Calculated properties

| Formula | Symmetry | System | Theory | Remark | Result | experimental value |
|---|---|---|---|---|---|---|
| ISY | Pmmn | two-dimensional structure, thickness of 2 layers | DFT-LDA | - | electron affinity 4.15 eV | - |
| Ca₂Cu₂Ga(100) surface | Immm | 6.3 Å thick layer | DFT (PBEsol) | - | surface energy 0.97 J/m2 | - |
| kotulskite (PdTe) | P6₃/mmc | phosphorus atom occupying a tellurium lattice site, substituted fraction x = 1/16 | hybrid DFT (HSE06) | - | density of states within about 0.4 eV of the Fermi level 0.397 states/eV per atom | - |
| LaSb | P4/mmm | (110) surface, 17.5 Å film | hybrid DFT (HSE06) | - | calculated band gap 0.00 eV | bulk LaSb (NaCl type, Fm-3m): band gap 0 eV (a metal, no gap) |
| AlAu₂BaGa | I-4m2 | neutral hydrogen interstitial, 25-atom supercell, referenced to the pure elements | MACE-MPA-0 (machine-learned potential) | - | formation energy -0.10 eV | - |
| La₄Sr | I4/mmm | europium atom occupying a strontium lattice site, substituted fraction x = 1/5 | hybrid DFT (HSE06) | - | spin polarisation near the Fermi level 23.82 %; net spin moment of the cell 4.942 μB; largest spin moment on one atom 7.462 μB | - |
| L12 NbRu₃ | - | cadmium atom occupying a ruthenium lattice site, substituted fraction x = 1/24 | DFT (r2SCAN) | doubtful | substitution energy 0.71 eV | - |
| ordered GaTe₀.₂₅Se₀.₇₅ | P2₁/m | neutral selenium on the gallium site (site 1 of 4), 32-atom simulation cell | r²SCAN+D3(BJ) | - | mean outward shift of the defect site's first shell of neighbours 0.235 Å; largest shift of a host atom 0.870 Å | - |
| CuS₂Sb(110) surface | C2/c | 14.7 Å thick layer | DFT (PBEsol) | - | mean distance to the nearest neighbour 2.310 Å; distance between the film's outermost nuclei 12.81 Å; shortest distance between two atoms 2.194 Å | - |
| C₂InSnY₄ | P-6m2 | germanium atom occupying an indium lattice site, substituted fraction x = 1/4 | DFT-LDA | doubtful: it includes the strain energy of another functional's geometry | substitution energy -0.19 eV | - |
| La2RuIr3 | P63/mmc | (10-10) surface, 9.4 Å film | hybrid DFT (HSE06) | - | calculated band gap 0.00 eV | - |
| Ba₂Pt₃Zn₆(10-10) surface | P-62m | 6.8 Å thick layer | hybrid DFT (HSE06) | - | work function 2.62 eV | - |